Formula	Symmetry	System	Theory	Remark	Result
ordered Ba0.5Ca0.5O	R-3m	-	DFT (PBEsol)	-	lowest optical phonon at the zone centre (negative if imaginary) -189.4 cm⁻¹
ordered In0.5Ga0.5Te	-	2D slab	r2SCAN meta-GGA	-	lowest optical phonon at the zone centre (negative if imaginary) 36.28 cm⁻¹
SnHfSi2O8	I-4m2	-	MACE-MPA-0 (machine-learned potential)	-	lowest optical phonon at the zone centre (negative if imaginary) 136.1 cm⁻¹
Bi2O2S	I4/mmm	-	PET-MAD-S 1.6 (machine-learned potential)	-	lowest optical phonon at the zone centre (negative if imaginary) 26.04 cm⁻¹
fluorite-type MgF2	-	-	rev-vdW-DF2	doubtful	lowest optical phonon at the zone centre (negative if imaginary) 269.3 cm⁻¹
PbZnSeTe	P3m1	-	DFT (PBEsol)	-	lowest optical phonon at the zone centre (negative if imaginary) 18.66 cm⁻¹
S	P3_121	-	DFT (PBE)	doubtful: it relaxed to a cell whose proportions differ from the given one's by over 8%	lowest optical phonon at the zone centre (negative if imaginary) 70.68 cm⁻¹
zinc-blende InAs	F-43m	+2.25% shear strain between [001] and [110]	PBE+D3(BJ)	-	lowest optical phonon at the zone centre (negative if imaginary) 210.0 cm⁻¹
GaAlPAs	Pmm2	+1% biaxial strain in the (001) plane, other dimensions held	DFT (PBEsol)	-	lowest optical phonon at the zone centre (negative if imaginary) 59.93 cm⁻¹
TaAlBa2O6	P4/mmm	+2% biaxial strain in the (001) plane	DFT (PBEsol)	-	lowest optical phonon at the zone centre (negative if imaginary) 67.43 cm⁻¹
ordered Na2MgSe0.5S1.5	Fmm2	+4.5% uniaxial strain along [010]	DFT (PBEsol)	-	lowest optical phonon at the zone centre (negative if imaginary) 96.49 cm⁻¹; mean electronic relative permittivity 3.631; long-wavelength refractive index (mean over directions) 1.905
ZnGeN2	P3m1	on the lattice of ZnSiN2	revPBE	-	lowest optical phonon at the zone centre (negative if imaginary) 105.6 cm⁻¹